Computed values

Formula  Symmetry  Theory  Remark  Energy of mixing from ZnInAsSe and MgInAsSe in the R3m structure [meV/atom]
MgZnIn2As2Se2  Pm, no. 6  CAM-B3LYP  doubtful: it includes the strain energy of another functional's geometry  2.361